With HSE06 on r2SCAN+rVV10 geometries, we obtain for orthorhombic Pca2₁ Hf0.5Zr0.5O2 (epitaxial constraint: polar phase (001), biaxial strain 0%, orientation of lowest energy for this phase, 1 SQS, Hf16Zr16O64) (remark: not checked against measurements) a total energy difference with respect to the Pca2_1 ferroelectric film of 0.0 meV per formula unit.

Calculations on tetragonal (P42/nmc) ZrO2 doped with 6.25 at.% Ce (cation basis) (epitaxial constraint: polar phase (111), biaxial strain -1%, orientation of lowest energy for this phase, 1 SQS, Zr30Ce2O64) with DFT (LDA) (remark: the same calculation in r2SCAN+rVV10 missed its lab check) yield a total energy difference with respect to the Pca2_1 ferroelectric film of -7.7 meV per formula unit.

With DFT (LDA), we obtain for the P21/c monoclinic phase of HfO2 with Al dopants at 6.25% of cation sites and charge-neutralizing O vacancies at 1.56% of sites (epitaxial constraint: polar phase (001), biaxial strain +2%, orientation of lowest energy for this phase, 1 SQS, Hf30Al2O63) (remark: not checked against measurements) a total energy difference with respect to the Pca2_1 ferroelectric film of -77.0 meV per formula unit.

With DFT-r2SCAN, we obtain for antipolar o-Hf0.5Zr0.5O2 (Pbca) with 6.25% La cation substitution compensated by 1.56% vacancies on the O sublattice (epitaxial constraint: polar phase (001), biaxial strain -1%, orientation of lowest energy for this phase, 1 SQS, Hf15Zr15La2O63) (remark: not checked against measurements) a total energy difference with respect to the Pca2_1 ferroelectric film of -11.7 meV per formula unit.

Calculations on tetragonal (P42/nmc) ZrO2 with Sc on 6.25% of the cation sites and compensating vacancies on 1.56% of the O sites (clamped to the polar phase's (001) plane at +1% biaxial strain, in its own lowest orientation, one quasi-random Zr30Sc2O63 cell) with HSE06 on r2SCAN+rVV10 geometries (remark: the same calculation in r2SCAN+rVV10 missed its lab check) yield a total energy difference with respect to the Pca2_1 ferroelectric film of 30.4 meV per formula unit.

With DFT-PBEsol, we obtain for the P21/c monoclinic phase of ZrO2 with Ba dopants at 3.12% of cation sites and charge-neutralizing O vacancies at 1.56% of sites (epitaxial constraint: polar phase (001), biaxial strain +2%, orientation of lowest energy for this phase, 1 SQS, Zr31BaO63) (remark: not checked against measurements) a total energy difference with respect to the Pca2_1 ferroelectric film of -61.1 meV per formula unit.

With r2SCAN+rVV10, we obtain for germanium-doped ZrO2 in the polar Pca2_1 phase, Ge on 6.25% of cation sites (epitaxial constraint: polar phase (001), biaxial strain -3%, orientation of lowest energy for this phase, 1 SQS, Zr30Ge2O64) (remark: not checked against measurements) a total energy difference with respect to the Pca2_1 ferroelectric film of -52.0 meV per formula unit.

With DFT (LDA), we obtain for antipolar o-ZrO2 (Pbca) with 6.25% Gd cation substitution compensated by 1.56% vacancies on the O sublattice (epitaxial constraint: polar phase (001), biaxial strain +1%, orientation of lowest energy for this phase, 1 SQS, Zr30Gd2O63) (remark: not checked against measurements) a total energy difference with respect to the Pca2_1 ferroelectric film of -12.2 meV per formula unit.

Calculations on tetragonal (P42/nmc) Hf0.5Zr0.5O2:Y with Y at a cation-site fraction of 6.25% and compensating V_O at an O-site fraction of 1.56% (epitaxial constraint: polar phase (001), biaxial strain -2%, orientation of lowest energy for this phase, 1 SQS, Hf15Zr15Y2O63) with r2SCAN+rVV10 (remark: this method missed its lab check) yield a total energy difference with respect to the Pca2_1 ferroelectric film of 9.7 meV per formula unit.

Calculations on monoclinic (P21/c) ZrO2 with Sr on 3.12% of the cation sites and compensating vacancies on 1.56% of the O sites (clamped to the polar phase's (001) plane at +1% biaxial strain, in its own lowest orientation, one quasi-random Zr31SrO63 cell) with DFT-r2SCAN (remark: not checked against measurements) yield a total energy difference with respect to the Pca2_1 ferroelectric film of -34.6 meV per formula unit.

With RPA@r2SCAN on r2SCAN+rVV10 geometries, we obtain for orthorhombic Pca2₁ HfO2 (coherent with the (001) plane of the polar phase at -2% biaxial strain, in its own most stable orientation) (remark: not checked against measurements) a total energy difference with respect to the Pca2_1 ferroelectric film of -24.8 meV per formula unit.

Calculations on the P21/c monoclinic phase of Hf0.5Zr0.5O2 with Mg dopants at 3.12% of cation sites and charge-neutralizing O vacancies at 1.56% of sites (epitaxial constraint: polar phase (111), biaxial strain +2%, orientation of lowest energy for this phase, 1 SQS, Zr16Hf15MgO63) with DFT-PBEsol (remark: not checked against measurements) yield a total energy difference with respect to the Pca2_1 ferroelectric film of -18.4 meV per formula unit.

Calculations on polar Pca2₁ HfO2 containing Sr on 3.12% of cation sites together with compensating O-site vacancies on 1.56% of O sites (epitaxial constraint: polar phase (111), biaxial strain -2%, orientation of lowest energy for this phase, 1 SQS, Hf31SrO63) with DFT (LDA) (remark: not checked against measurements) yield a total energy difference with respect to the Pca2_1 ferroelectric film of 0.0 meV per formula unit.

With DFT (LDA), we obtain for tetragonal (P42/nmc) ZrO2 with Ca on 3.12% of the cation sites and compensating vacancies on 1.56% of the O sites (clamped to the polar phase's (001) plane at 0% biaxial strain, in its own lowest orientation, one quasi-random Zr31CaO63 cell) (remark: the same calculation in r2SCAN+rVV10 missed its lab check) a total energy difference with respect to the Pca2_1 ferroelectric film of 9.7 meV per formula unit.

With DFT-r2SCAN, we obtain for germanium-doped Hf0.5Zr0.5O2 in the polar Pca2_1 phase, Ge on 6.25% of cation sites (epitaxial constraint: polar phase (001), biaxial strain -1%, orientation of lowest energy for this phase, 1 SQS, Hf15Zr15Ge2O64) (remark: not checked against measurements) a total energy difference with respect to the Pca2_1 ferroelectric film of 0.0 meV per formula unit.

Calculations on polar Pca2₁ ZrO2 containing Al on 6.25% of cation sites together with compensating O-site vacancies on 1.56% of O sites (epitaxial constraint: polar phase (111), biaxial strain +2%, orientation of lowest energy for this phase, 1 SQS, Zr30Al2O63) with r2SCAN+rVV10 (remark: not checked against measurements; the polar phase is strongly distorted; the best-oriented polar phase is strongly distorted) yield a total energy difference with respect to the Pca2_1 ferroelectric film of 0.0 meV per formula unit.